Calculated properties

Experiment gives unstrained ZnO (P63mc) a density of 5.606 g/cm³ (bulk). r²SCAN gives the zinc oxide ZnO (P3m1) (+2.4% uniaxial strain along [11-20]) a lattice constant a of 3.221 Å, a lattice constant c of 13.06 Å, a density of 5.660 g/cm³, a mean distance to the nearest neighbour of 1.979 Å, a shortest distance from O to its first shell of neighbours of 1.977 Å and a longest distance from O to its first shell of neighbours of 1.982 Å.

r²SCAN gives Ba2SrHf3O9 (P4/mmm) (at 3 GPa) a lattice constant a of 4.122 Å, a lattice constant c of 12.37 Å, a density of 8.236 g/cm³, a mean distance to the nearest neighbour of 2.224 Å, a shortest distance from Hf to its first shell of neighbours of 2.027 Å and a longest distance from Hf to its first shell of neighbours of 2.081 Å.

r²SCAN predicts that TaTcIrAl intermetallic (F-43m) has a lattice constant a of 6.201 Å, a density of 13.88 g/cm³ and a mean distance to the nearest neighbour of 2.685 Å.

HSE06 predicts that the lanthanum titanium tantalum oxide LaTiTaO6 (P-31c) has a lattice constant a of 5.206 Å, a lattice constant c of 10.33 Å, a density of 6.354 g/cm³ and a mean distance to the nearest neighbour of 2.014 Å.